Calculated properties

ZnBeSe<sub>2</sub> (P3m1, #156), -4.5% uniaxial strain along [0001] by PET-MAD-S 1.6 (machine-learned potential) -> mean phonon thermal conductivity κ<sub>ph</sub> at a temperature of 300 K 22.69 W m-1 K-1, κ<sub>L</sub> (⊥ c, 300 K) 24.96 W m-1 K-1, c-axis component of the lattice thermal conductivity tensor at 300 K 18.15 W m-1 K-1, average lattice thermal conductivity of the isotopically pure crystal at 300 K 24.83 W m-1 K-1
PbCsSb (P6<sub>3</sub>mc, #186) by DFT-PBEsol (remark: doubtful: two programs disagree under PBEsol) -> mean phonon thermal conductivity κ<sub>ph</sub> at a temperature of 300 K 0.853 W m-1 K-1, κ<sub>L</sub> (⊥ c, 300 K) 0.855 W m-1 K-1, average lattice thermal conductivity of the isotopically pure crystal at 300 K 0.854 W m-1 K-1